Computed values

* wurtzite GaN (P6$_3$mc, #186), Fe$_{Ga}$-Be$_{Ga}$ associate, charge -1, spin 5/2, about C1 symmetry, nucleus: Ga with 4 N at 1.94 to 1.96 Å, 3.24 Å from the atom with the most spin: r2SCAN on HSE06 geometries (remark: the isotropic part lacks core polarization; in a test radical the isotropic part was over 25% off the all-electron value) isotropic hyperfine parameter a(⁶⁹Ga) 8.03 MHz, dipolar hyperfine coupling T(⁶⁹Ga) (A∥ = A$_{iso}$ + 2T) 0.91 MHz